Computed values

DFT (r2SCAN) predicts that BaHBr [P4/nmm] has a maximum zone-center phonon frequency without the nonanalytic correction of 858 cm-1, a ν (strongest IR line) of 703 cm-1, a strength of the most intense infrared absorption line normalised to the summed strength of all lines of 68 %, an I_IR of the most intense line of 2384 km/mol per formula unit and a ΣI_IR/V (all modes) of 45.68 km/mol per Å³. DFT (r2SCAN) predicts that NaRhIrAs2 [I-4m2] has a maximum zone-center phonon frequency without the nonanalytic correction of 254 cm-1, a frequency of the lowest-lying optical mode of 86 cm-1 and a ν(Na) for oscillation in unison with its own images of 92 cm-1. DFT (r2SCAN) gives NaBC4O8 [Cmcm] a maximum zone-center phonon frequency without the nonanalytic correction of 1838 cm-1, a Raman shift of the strongest line from 120 to 400 cm⁻¹ of 138 cm-1, a Raman scattering efficiency of the strongest peak in the 120–400 cm⁻¹ range of 36.7 10⁻⁹ per cm and steradian, a total Raman dS/dΩ (non-LO modes, 120–400 cm⁻¹) of 113.1 10⁻⁹ per cm and steradian and a peak area of the strongest Raman mode in the 120–400 cm⁻¹ region normalized to the area of the entire spectrum of 10 %. DFT (r2SCAN) gives SrPd2Tl3 [P6/mmm] a maximum zone-center phonon frequency without the nonanalytic correction of 159 cm-1 and a frequency of the lowest-lying optical mode of -35 cm-1. DFT (r2SCAN) gives HfTiH3 [Pma2] a maximum zone-center phonon frequency without the nonanalytic correction of 1376 cm-1, a frequency of the lowest-lying optical mode of 119 cm-1 and a ν(H) for oscillation in unison with its own images of 1229 cm-1. DFT (r2SCAN) gives NaLuRuH6 [F-43m] a maximum zone-center phonon frequency without the nonanalytic correction of 1918 cm-1, a Raman shift of the most intense peak of 838 cm-1, an absolute Raman efficiency of the dominant line at wavenumbers greater than 50 cm⁻¹ of 1326.7 10⁻⁹ per cm and steradian, a total Raman dS/dΩ (non-LO modes with ω > 50 cm⁻¹) of 3214.6 10⁻⁹ per cm and steradian and an area of the strongest Raman peak normalized to the total area above 50 cm⁻¹ (LO phonons omitted) of 41 %. DFT (r2SCAN) gives ScRh3B2 [Cm] a maximum zone-center phonon frequency without the nonanalytic correction of 711 cm-1, a frequency of the lowest-lying optical mode of 40 cm-1 and a ν(Sc) for oscillation in unison with its own images of 166 cm-1. DFT (r2SCAN) predicts that orthorhombic CaCl2 [Pnnm] has a maximum zone-center phonon frequency without the nonanalytic correction of 250 cm-1, a Raman shift of the strongest line from 120 to 400 cm⁻¹ of 207 cm-1, a Raman scattering efficiency of the strongest peak in the 120–400 cm⁻¹ range of 13.4 10⁻⁹ per cm and steradian, a total Raman dS/dΩ (non-LO modes, 120–400 cm⁻¹) of 33.4 10⁻⁹ per cm and steradian and a peak area of the strongest Raman mode in the 120–400 cm⁻¹ region normalized to the area of the entire spectrum of 37 %. DFT (r2SCAN) gives LiBaCu2Sb2 [P-3m1] a maximum zone-center phonon frequency without the nonanalytic correction of 287 cm-1, a frequency of the lowest-lying optical mode of 52 cm-1 and a ν(Ba) for oscillation in unison with its own images of 79 cm-1. DFT (r2SCAN) predicts that CaAs3 [P-1] has a maximum zone-center phonon frequency without the nonanalytic correction of 258 cm-1, a frequency of the lowest-lying optical mode of 43 cm-1 and a ν(Ca) for oscillation in unison with its own images of 155 cm-1. DFT (r2SCAN) gives Pd3AgH [Pm-3m] a maximum zone-center phonon frequency without the nonanalytic correction of 303 cm-1, a frequency of the lowest-lying optical mode of 128 cm-1 and a partial-Hessian vibrational wavenumber of H (other atoms frozen) of 283 cm-1. r2SCAN+rVV10 predicts that BaSnF6 [R-3] has a maximum zone-center phonon frequency without the nonanalytic correction of 578 cm-1, a Raman shift of the strongest line from 120 to 400 cm⁻¹ of 253 cm-1, a Raman scattering efficiency of the strongest peak in the 120–400 cm⁻¹ range of 19.4 10⁻⁹ per cm and steradian, a total Raman dS/dΩ (non-LO modes, 120–400 cm⁻¹) of 41.8 10⁻⁹ per cm and steradian and a peak area of the strongest Raman mode in the 120–400 cm⁻¹ region normalized to the area of the entire spectrum of 18 %.